Simulation summary

formula  space group  method  net spin moment [μB/atom]
Co2AlSi2  P-3m1  DFT (r2SCAN)  0.00